Simulation summary

crystal & functional & interfacial energy σ [J/m^2] \\
\hline
Si(110) covered by HfSi, with interfacial B & r²SCAN & 1.32 \\
ZnO(0001) covered by Zr₂Ni & r²SCAN & -6.78 \\
O-terminated diamond(111) covered by VNi₃ & r²SCAN & -3.58 \\
TiSi on InGaP2(110) & r²SCAN & 0.69 \\